1. Bi2CoCrO6 [R3]: r2SCAN+U theoretical density 8.97 g cm⁻³, ΔE vs. competing phases 91 meV atom⁻¹
2. CsCuO2F4 [C2/m]: r2SCAN+rVV10 atomic volume 17.5 Å^3/atom
3. CsO6SbSc2 [R-3], temperature: 300: DFT-HSE06 lattice contribution to the thermal conductivity at room temperature, maximum over all directions (Boltzmann transport, HSE06) 6.39 W/mK, κ_L,avg (300 K, isotopically pure, BTE, HSE06) 4.65 W/mK, 4-phonon scattering normalised by total scattering for heat-transporting modes at room temperature (phonon Boltzmann equation, HSE06 hybrid DFT) 13.0 %, cutoff MFP giving half of the total lattice thermal conductivity at room temperature by the BTE with the HSE06 hybrid functional 18.0 nm, κ_L along a at room temperature (HSE06, BTE) 6.39 W/mK, κ_lat along the b axis at room temperature from the phonon Boltzmann equation in HSE06 6.39 W/mK
4. ZnGa2GeP4 [I-4]: DFT-r2SCAN net magnetization 0.00 μB/atom
5. Dy6TmS8 [Fm-3m]: DFT-r2SCAN formation energy -2.35 eV/atom
6. CoMn9N12Zn2 [P3m1], (02-21) facet: DFT-r2SCAN surface energy 1.24 J/m2
7. NaGa3N3H [Cmc21]: DFT-HSE06 net magnetization 0.00 μB/atom
8. Mg3NiO4 [Pm-3m]: r2SCAN+U atomic volume 9.3 Å^3/atom
9. ordered K0.625Na0.25Li0.125Si [Pbca]: DFT-r2SCAN G-modulus 8 GPa, Young's modulus 21 GPa
10. AuDyIrLu [F-43m]: DFT-r2SCAN formation energy -0.92 eV/atom
11. Ga2P2Sr [P2/m]: GLLB-SC calculated E_g,dir − E_g (GLLB-SC) 0.11 eV
12. Cu2ZnSiSe4 [I-4]: DFT-r2SCAN net magnetization 0.00 μB/atom
13. Y2ScCS2 [P63/mmc]: DFT-PBEsol formation energy -1.56 eV/atom
14. ScMg11 [P-62m], no spin: DFT-r2SCAN theoretical density 1.90 g cm⁻³, E_coh 1.90 eV/atom, density of states at the Fermi level 0.471 per eV per atom
15. Hf2InPt2Sb [I-42d]: Meep, on r2SCAN+rVV10 with the gap of HSE06 wire-grid polarisation extinction ratio for 365 nm light 50.1 dB, transmittance of the wire-grid polariser at a wavelength of 365 nm 59 %
16. O5Y2Zr [Cmcm], temperature: 300: Boltzmann equation in r2SCAN Tr(κ_L)/3 (r2SCAN, T = 300 K) 11.3 W/mK, 300 K lattice thermal conductivity (LTC) in the lowest-κ direction from r2SCAN Boltzmann transport calculations 8.57 W/mK, ratio of maximum to minimum directional lattice thermal conductivity at room temperature from the Boltzmann transport equation with the r2SCAN functional 1.58, mean relative spectral width of the phonon modes at room temperature from Boltzmann transport theory at the r²SCAN level 1.77 %, off-diagonal fraction κ_OD/κ_L at room temperature (BTE, r2SCAN) 3.85 %
17. CaLiPd2Y [Pnma]: DFT-r2SCAN bulk resistivity at room temperature 36.3 μΩ·cm
18. CaIn2S4 [Cccm]: SCAN theoretical density 3.83 g cm⁻³ [measured: CaIn2S4 (spinel, Fd-3m): density = 4.1 g/cm³]
19. SrPbTi2O6 [I4mm], (001) surface: r2SCAN+rVV10 (remark: may be polar) surface energy 1.63 J/m2
20. Be2MgS3 [Cc]: r2SCAN+rVV10 atomic volume 16.7 Å^3/atom
21. BeSi3V2 [C2221], (100) facet: DFT-r2SCAN E_vac − E_F 4.11 eV
22. BeGe4O9 [C2/m], temperature: 300: Boltzmann equation in the hybrid HSE06 orientationally averaged κ_ph at room temperature from the BTE with HSE06 force constants 27.26 W/mK, mean relative phonon linewidth at room temperature (BTE, HSE06) 0.94 %, κ_C/(κ_P + κ_C) at room temperature (phonon BTE, HSE06) 2.69 %
23. Sr5Sb2O2 [Ima2]: DFT-HSE06 HSE06 minimum same-k energy spacing from the lowest conduction band to the next near the conduction band minimum (up to 5 eV) 0.02 eV, HSE06 max(⟨m_e*⟩, ⟨m_h*⟩) 0.39 m0
24. Sb3Sc4Sn [Pm-3m]: r2SCAN+rVV10 formation energy -0.96 eV/atom